| Crystal | Symmetry | System | Theory | Remark | Result |
|---|---|---|---|---|---|
| eta-MgZn2 | P63/mmc | In substituting for Mg, 1 in 12 | GGA-PBEsol | doubtful | ΔE<sub>sub</sub> 0.69 eV |
| Ta<sub>2</sub>NbVSe<sub>16</sub> | I422, tetragonal | - | SevenNet-l3i5 (machine-learned potential) | - | heat of formation -0.47 eV per atom |
| In<sub>4</sub>Te<sub>2</sub>SeS | Cm, monoclinic | - | r2SCAN+D3(BJ) | - | heat of formation -0.54 eV per atom |
| Sc3In2N5 | Immm | - | GGA-PBE | - | compression modulus 183 GPa |